Simulation summary

According to r2SCAN, an O atom (bonded to 1 In and 2 Zn; 2.95 Å from the defect) at an O vacancy (charge +2; the missing O was bonded to 1 Ga and 2 Zn; nearest metals Ga at 2.5 Å, Zn at 2.8 Å, Zn at 2.9 Å, In at 3.0 Å and Ga at 3.7 Å) in amorphous InGaZnO4 of low density (4.75 g/cm³) (remark: such values missed their lab check; a learned potential made the glass) has a ¹⁷O quadrupolar coupling constant C_Q of 5.62 MHz and an electric field gradient asymmetry parameter of 0.24.